(101) surface of α-cristobalite SiO2 with 4.9 Q³ silanols per nm², reaction O-SiHCl2* + NH3 → O-SiCl2(NH2)* + H2 (co-reactant's ligand exchange; following O-H* + SiHCl3 → O-SiHCl2* + HCl; the grafted Si is bonded to one O of the surface), 1.63 nm² cell by r²SCAN+rVV10 → zero-point vibrational energy (ZPVE) correction to the barrier from the adsorbed state -0.15 eV, change in zero-point energy from the separated reactants to the transition state 0.00 eV, ZPE contribution to the adsorption energy of the intact reactant 0.15 eV, ZPE contribution to ΔE_rxn (separated products relative to separated reactants) -0.16 eV
Si(111) with a single hydrogen atom chemisorbed on each first-layer silicon atom, etch step (*Si)3Si• + IF5(g) → (*Si)3SiF + IF4(g) (the dangling bond taking F from IF5), 1.15 nm² cell by r²SCAN+rVV10 → zero-point contribution to the activation barrier measured from the adsorbed reactant -0.03 eV, ΔE_ZPE of the transition state vs. separated reactants -0.05 eV, change in zero-point energy upon adsorption, before reaction -0.03 eV, ΔE_ZPE (separated reactants → separated products) -0.04 eV